Computed values

* ordered Sn$_{0.5}$Ge$_{0.5}$S$_2$ in Pc, no. 7: PBEsol computed bandgap energy 1.83 eV